DFT results

With LDA, we obtain for mercury replacing aluminum in Ni₄Cu₃Al in Pmm2 (1 out of 4) a density of states within about 0.4 eV of the Fermi level of 0.852 states/eV per atom. Calculations on Ge₅Si₃C₆ in Cm with r2SCAN yield a density of states within about 0.4 eV of the Fermi level of 0.093 states/eV per atom. With r2SCAN, we obtain for ruthenium replacing iron in Fe₂PtNi₅ in Cmmm (x_Ru = 25%) a density of states within about 0.4 eV of the Fermi level of 0.631 states/eV per atom, a spin polarisation near the Fermi level of -52.89 %, a net spin moment of the cell of 19.7 μB and a largest spin moment on one atom of 3.387 μB. With r²SCAN+SOC, we obtain for Hf₂ScRu₄In in P2/m a density of states within about 0.4 eV of the Fermi level of 0.587 states/eV per atom. Calculations on lanthanum replacing barium in BaCa₂Mg in C2/m (1 out of 8) with r²SCAN+SOC yield a density of states within about 0.4 eV of the Fermi level of 1.042 states/eV per atom. With r²SCAN+D3(BJ), we obtain for the neutral carbon vacancy in Zr₄CO in Pnc2 (supercell of 24 atoms) a density of states within about 0.4 eV of the Fermi level of 0.662 states/eV per atom. With r2SCAN, we obtain for a neutral potassium interstitial in KBaTa₂O₆ in Fm3̄m (supercell of 30 atoms) a density of states within about 0.4 eV of the Fermi level of 0.186 states/eV per atom. Calculations on Ag₄In₅ in C2/m with LDA yield a density of states within about 0.4 eV of the Fermi level of 0.320 states/eV per atom. With r2SCAN, we obtain for a neutral selenium interstitial in ZrReSe₄ in P1̄ (supercell of 36 atoms) a density of states within about 0.4 eV of the Fermi level of 0.377 states/eV per atom. Calculations on the (110) surface of La3Pd in Cmcm (7.3 Å film) with PBEsol yield a density of states within about 0.4 eV of the Fermi level of 1.482 states/eV per atom. Calculations on PdSe in P4₂/m with r²SCAN-L yield a density of states within about 0.4 eV of the Fermi level of 0.405 states/eV per atom. Calculations on indium replacing tin (next to 4 Au and 2 Sb) in AuSn₃Sb₂ in I4/mmm (1 out of 15) with PBEsol yield a density of states within about 0.4 eV of the Fermi level of 0.469 states/eV per atom. Calculations on the neutral rhodium vacancy in LaScRhSi₂ in I4̄m2 (supercell of 25 atoms) with r2SCAN yield a density of states within about 0.4 eV of the Fermi level of 0.414 states/eV per atom. With r²SCAN+SOC, we obtain for a neutral Au vacancy (5-fold site) in La2RhAu3Zn4 in P-4m2 (30-atom cell) a density of states within about 0.4 eV of the Fermi level of 0.573 states/eV per atom. With BEEF-vdW, we obtain for gold replacing manganese in orthorhombic MnAl₆ (1 out of 4) a density of states within about 0.4 eV of the Fermi level of 0.343 states/eV per atom. Calculations on lead replacing tin in NbSn₂S₆ in C2/m (1 out of 12) with rev-vdW-DF2 (remark: doubtful: the cells may differ in a second way, such as a distortion that only some of them made, so their differences needn't come from the stated change) yield a density of states within about 0.4 eV of the Fermi level of 0.255 states/eV per atom. Calculations on antimony replacing tungsten (next to 6 S) in W₃VS₇Te in P1 (1 out of 6) with r²SCAN+SOC yield a density of states within about 0.4 eV of the Fermi level of 0.242 states/eV per atom. Calculations on Bi substituting for Te (next to 3 Mn and 1 Pd) in MnPdTe2 in R3m (1 in 14) with LDA yield a density of states within about 0.4 eV of the Fermi level of 0.529 states/eV per atom, a spin polarisation near the Fermi level of 19.93 %, a net spin moment of the cell of 24.16 μB and a largest spin moment on one atom of 3.800 μB. Calculations on In₄Bi₃ in R3̄ with HSEsol yield a density of states within about 0.4 eV of the Fermi level of 0.403 states/eV per atom. With r2SCAN, we obtain for sulfur replacing phosphorus in Y₂PTe in R3m (x_S = 14.3%) a density of states within about 0.4 eV of the Fermi level of 0.418 states/eV per atom. With r²SCAN+SOC, we obtain for neutral antisite sulfur on the tellurium sublattice (site 1 of 2) in Y₈As₃Te₄S in R3̄m (supercell of 32 atoms) a density of states within about 0.4 eV of the Fermi level of 0.372 states/eV per atom. With HSE06, we obtain for neutral antisite manganese on the zinc sublattice in MnAu₅Zn₂ in Pbam (supercell of 32 atoms) a density of states within about 0.4 eV of the Fermi level of 0.260 states/eV per atom, a spin polarisation near the Fermi level of -11.01 %, a net spin moment of the cell of 22.68 μB and a largest spin moment on one atom of 4.513 μB. With HSE06, we obtain for Sc₅SiS₅ in C2/m a density of states within about 0.4 eV of the Fermi level of 0.181 states/eV per atom. Calculations on zirconium replacing lanthanum in LaNi₄Si in Cmmm (1 out of 6) with r²SCAN+rVV10+SOC yield a density of states within about 0.4 eV of the Fermi level of 0.614 states/eV per atom.